Computed values

We ran r²SCAN on an ordered alloy with Zr substituting for 1 of 16 Mo atoms in Mo (molybdenum) (Im3̄m) (Mo₁₅Zr (Pm-3m), neutral cell, [100] uniaxial tension with lateral and shear stresses relaxed) and found that its transverse strain (along [010], at 12.5% tensile strain) is -3.2 %, its transverse strain (along [010], at 15% tensile strain) is -4.1 % and its transverse strain (along [010], at 17.5% tensile strain) is -5.0 %. When Al on Si's site next to Sn on Si's site in diamond cubic Si (Fd-3m) (net spin 1 μB at charge 0 and 0 μB at charge -1) is calculated with HSE06 (remark: the pair isn't bound at some charges; such energies were too low in their lab check), the vertical emission energy if radiative (electron capture at charge 0) is 0.79 eV and the vertical photoionization energy (hole release from charge 0) is 0.35 eV. When Pca2₁ HfO₂ with La on 6.25% and V on 6.25% of the cation sites (unstressed, disorder represented by a single Hf₂₈La₂V₂O₆₄ quasirandom cell) is calculated with r2SCAN+rVV10, the mean Bader charge of La is 2.15 e, the mean Bader charge of Hf is 2.73 e, the mean Bader charge of V is 2.35 e and the mean Bader charge of O is -1.33 e. When the band of the antisymmetric W-F stretch of F bonded to Ru and W (one mode per cell) at the reacting site after the step WF5* → WF4* + F* (earlier: WF6 dissociates at its bond to F) on clean Ru(0001) (cell area 1.0 nm²) is calculated with PBEsol (remark: such values missed their lab check in r2SCAN+rVV10; the product may have lower forms), the harmonic wavenumber is 508 cm-1. We ran r2SCAN+rVV10 on rescaled rev-vdW-DF2 geometries on the TiN(100) surface with one Ti atom 0.2 Å below it replaced by H (H relaxed to one side of the vacancy, including the energy of vacancy formation) (remark: the same calculation in rev-vdW-DF2 missed its lab check on pure metals; reference state: run without spin, though it may be magnetic) and found that its segregation energy (from the like site 4.2 Å deep, negative if this site is favored) is -0.40 eV. We ran RPBE on rescaled r2SCAN geometries on an unsupported nanowire of diameter 0.78 nm with its axis along [101̄0], made of Ti (titanium) (P6₃/mmc) (14 atoms per period) (remark: partly reconstructed from the ideal cut; a lower magnetic state may have been missed; functionals differ widely on its moments) and found that its largest atomic magnetic moment is 0.12 μB, its lowest atomic magnetic moment (negative if opposed to the largest) is -0.04 μB and its net sum of the atomic magnetic moments (per 14-atom cell) is 0.17 μB. We ran r²SCAN on a Ga atom (bonded to 4 O at 1.81 to 1.89 Å) (the lower in coupling of 2 such) in amorphous GaZnO_x (Ga/Zn = 1/1) (quenched sample no. 5, free of defects) (remark: such values missed their lab check; a learned potential made the glass) and found that its quadrupole coupling C_Q of ⁷¹Ga is -14.6 MHz and its field-gradient asymmetry η is 0.82. We ran r²SCAN on Zrᵢ in monoclinic zirconia (P2₁/c) (spin-polarized, total moment 1 μB at charge state +1 and 0 μB at charge state 0) (remark: such energies were too low in their lab check) and found that its vertical photoionization energy (electron release from charge 0) is 1.03 eV. When a Ga atom (bonded to 5 O; to 4 O without the defect; 3.86 Å from the defect) at an O vacancy holding one H (charge +1; as H on metal; the missing O was bonded to 3 Ga; nearest metals Ga at 1.7 Å, Ga at 1.9 Å, Ga at 2.2 Å, In at 3.2 Å and Ga at 3.7 Å) in amorphous In-Ga oxide (In:Ga = 1:2) is calculated with r²SCAN (remark: not checked against measurements; a learned potential made the glass; includes a lasting rearrangement of the glass; without the cell's charged background, about 0.2 eV higher per unit of positive charge; with the core hole its sign may differ), the initial-state Ga 1s binding-energy shift (relative to its element's mean in the defect-free film) is 0.47 eV and the initial-state Ga 1s binding-energy shift (relative to the same atom without the defect) is -0.04 eV. We ran HSE06 on r2SCAN+rVV10 geometries on anatase TiO₂:Sc,Cl (1 Sc replacing Ti, 1 Cl replacing O, 16-formula-unit cell) (lowest in energy of the arrangements tried, cell shape and volume relaxed) (remark: the same calculation in r2SCAN+rVV10 missed its lab check; the rutile cell can't hold a distortion that may lower it; these methods wrongly put other TiO2 phases below rutile) and found that its energy relative to the rutile phase is -48.0 meV per formula unit. We ran rev-vdW-DF2 on the SiHCl₃* → SiCl₃* + H* elementary reaction on Si-terminated PtSi ((011) facet, axes b < a < c) with an F precoverage of 5.1 per nm² (surface cell area 1.58 nm²) and found that its Si-H distance in the transition state (breaking bond) is 1.77 Å, its magnitude of the transition state's imaginary frequency (rigid slab) is 146 cm-1, its net Bader charge on the adsorbate in the transition state is 0.19 e and its zero-point correction to the forward barrier is -0.05 eV. We ran PBEsol on substitutional Zr (Ta site) at the 1/2⟨111⟩ dislocation of edge character in Ta (tantalum) (Im3̄m) (Burgers vector b = 1/2⟨111⟩, ξ = ⟨112⟩, glide on (110), linear defect density of 1 per 8.0 Å) and found that its distance from Zr to its nearest atom (in the bulk) is 2.89 Å and its Löwdin charge of Zr (in the bulk) is -0.04 e. When Co at the coincidence-site interface formed by Mo(110) and wurtzite-type AlN(0001̄) with N termination (solute on the most open Mo site, one per 0.84 nm², 6:5 cell match, 19.5° rotation, AlN strain 1.4% and -0.6%) is calculated with r²SCAN (remark: not checked against measurements; an idealized interface, with no sites tried inside the AlN), the segregation energy from a substitutional site in bulk Mo (negative if bound) is -0.05 eV. When an O atom (bonded to 2 Si of the surface) of reacted N2O (split into N2 (with no bond to the surface) and O (on Si)) on bare Si₀.₅Ge₀.₅(100) slab with surface dimers buckled in a p(2 × 2) pattern (0.82 nm⁻² coverage) is calculated with PBEsol ΔSCF on r2SCAN+rVV10 geometries (remark: one random arrangement of the alloy; other products may be lower), the core-level O 1s binding energy (from the vacuum level of the adsorbate-free surface, calibrated to one measured line) is 536.10 eV. We ran HISS on Ni(Hf) in hafnon (hafnium silicate) (spin-polarized, total moment 2 μB at charge state 0 and 3 μB at charge state -1) (remark: such values missed their lab check) and found that its vertical emission energy if radiative (electron capture at charge 0) is 0.82 eV, its vertical photoionization energy (electron release from charge -1) is 8.02 eV, its vertical emission energy if radiative (hole capture at charge -1) is 0.19 eV and its vertical photoionization energy (hole release from charge 0) is 7.39 eV. When the ligand transfer F* + HCOOH → HCOO* + HF, which hands HCOO to a top Zr atom (originally bonded to 6 F) on β-ZrF4(-111) (1.80 nm² cell) is calculated with r2SCAN+rVV10 (remark: the saddle may be that of another motion), the O-Zr distance at the transition state (a bond that the reaction forms) is 1.96 Å, the H-F distance at the transition state (a bond that the reaction forms) is 0.94 Å, the H-O distance at the transition state (a bond that the reaction breaks) is 2.90 Å, the F-Zr distance at the transition state (a bond that the reaction breaks) is 2.47 Å and the lower bound on the transition state's imaginary frequency is 34 cm-1.